formula & symmetry & method & result \\
\hline
Pd5 Pt6 Rh1 & Immm & DFT-r2SCAN & nearest neighbours (Pd–Pd) 2.75 Å; nearest neighbours (Pt–Pt) 2.75 Å; nearest neighbours (Rh–Pd) 2.75 Å \\
Ga4 Ir1 Pt3 Sr2 & P-4m2 & DFT-r2SCAN & nearest neighbours (Ir–Ga) 2.52 Å; nearest neighbours (Pt–Ga) 2.52 Å; nearest neighbours (Sr–Ga) 3.30 Å \\
Al2 Tb3 & P4_2/mnm & DFT-r2SCAN & nearest neighbours (Al–Al) 2.76 Å; nearest neighbours (Tb–Al) 3.08 Å \\
Ca3 Ge2 Pt1 Sn3 & P-62m & DFT-r2SCAN & nearest neighbours (Pt–Sn) 2.85 Å; nearest neighbours (Sn–Ge) 2.90 Å; nearest neighbours (Ca–Pt) 3.07 Å \\
Au1 Bi1 Te1 & P3m1 & r²SCAN+rVV10 & nearest neighbours (Au–Te) 2.86 Å; nearest neighbours (Bi–Au) 2.87 Å \\
Na2 Pt1 Se3 & C2/m & DFT-r2SCAN & nearest neighbours (Pt–Se) 2.53 Å; nearest neighbours (Na–Se) 2.84 Å \\
C15H15NO & P2_1 & r²SCAN+rVV10 & nearest neighbours (H–O) 1.00 Å; nearest neighbours (H–N) 1.02 Å; nearest neighbours (C–H) 1.08 Å; nearest neighbours (C–C) 1.39 Å; nearest neighbours (C–O) 1.41 Å \\
Ac1 O4 Sb1 & P2_1/c & DFT-r2SCAN & nearest neighbours (Sb–O) 1.93 Å; nearest neighbours (Ac–O) 2.48 Å \\